* indium(I) iodide, two-dimensional structure, uniaxially strained in-plane by +0.5%, normal to a shortest lattice vector: GLLB-SC (remark: doubtful) average electron effective mass 0.25 m_0
* ZnPbSn2O6 in Cm: PBE average electron effective mass 0.44 m_0
* CsYCdSe₃ in Cmcm, #63, strained +3.6% in shear between [010] and [001]: r2SCAN (remark: doubtful) average electron effective mass 0.62 m_0
* HfZr2TiO8 in C222, +3% biaxial strain in the (001) plane: r2SCAN (remark: doubtful) average electron effective mass 1.05 m_0
* Ti2N2O in Cmc21, +0.5% uniaxial strain along [100]: PBEsol (remark: doubtful: the k-points may have missed a band edge, or a crossing of bands) average electron effective mass 0.92 m_0
* Pb3STe2 in I4/mmm, -1.6% biaxial strain in the (001) plane: PBE (remark: doubtful: the gap is so narrow that the bands may be inverted) average electron effective mass 0.16 m_0
* LaYHf₂O₇ in Imma, #74, (100)-plane biaxial strain: +1%: r2SCAN average electron effective mass 0.71 m_0
* AsB₃O₆ in C2, #5, +3% [001] uniaxial strain, lateral dimensions fixed: GLLB-SC average electron effective mass 1.46 m_0
* Sr₃ZrTi₂O₉ in P4/mmm, #123: PBEsol average electron effective mass 0.61 m_0
* In₂GaP₃ in P3m1, #156, (0001)-plane biaxial strain: +1%: GLLB-SC average electron effective mass 0.11 m_0
* W3MoS8 in P-6m2, +2.25% shear strain between [1-100] and [0001]: PBEsol (remark: doubtful) average electron effective mass 0.53 m_0
* YGa₂Al₃N₆ in P3m1, #156, +3% biaxial strain in (11-20), no Poisson relaxation: PBE average electron effective mass 0.20 m_0
* Sr₂ZrSnO₆ in C2/m, #12: r2SCAN+rVV10 average electron effective mass 0.50 m_0
* BaSr₂Cl₆ in P-6, #174, (0001)-plane biaxial strain: -1.5%: PBEsol average electron effective mass 0.56 m_0
* selenium in P3₁21, #152, (0001)-plane biaxial strain: +3%: r2SCAN+rVV10 average electron effective mass 0.26 m_0
* scandium oxysulfide in I4/mmm, #139: PBEsol average electron effective mass 4.67 m_0
* HgCdZnTe₃ in P3m1, #156: GLLB-SC average electron effective mass 0.03 m_0
* ordered KTa₀.₅Nb₀.₅O₃ in P-31c, #163: PW91 (remark: doubtful) average electron effective mass 2.32 m_0
* ordered SnZr₀.₅Ti₀.₅O₃ in Pmm2, #25: PBEsol (remark: doubtful) average electron effective mass 0.32 m_0
* tantalum pentoxide in Pmmn, #59: revPBE average electron effective mass 0.41 m_0
* β-TaNO in P2₁/c, #14, -1.2% uniaxial deformation along [001]: PBE average electron effective mass 0.85 m_0
* ordered Mg₀.₆Zn₀.₄O in R-3m, #166, external pressure of 4 GPa: LAK average electron effective mass 0.37 m_0
* Bi₃AsS₃ in R3m, #160: PBEsol average electron effective mass 1.02 m_0
* NaMnO2 in P2/c, -0.8% biaxial strain in the (010) plane: PBEsol average electron effective mass 1.72 m_0